Computed values

Calculations on tetrakis(dimethylamido)hafnium adsorbed on a full inhibitor layer of methoxytrimethylsilane (bound by SiMe3(OMe) → SiC4H11O* + ½ H2; 2.5 per nm²), less one molecule per cell, on bare Ru(0001) (1.57 nm² cell) with transition-state theory on r2SCAN+rVV10 (remark: not checked against measurements; with estimated vibrations) yield an Arrhenius E_a for molecular desorption at 250 °C of 1.75 eV, a log10 A (s⁻¹), molecular desorption, 250 °C of 23.6, a log10 of the molecular desorption rate constant in s⁻¹ at 150 °C of 2.7, a log10 of the molecular desorption rate constant in s⁻¹ at 250 °C of 6.7 and a log10 of the molecular desorption rate constant in s⁻¹ at 350 °C of 9.4.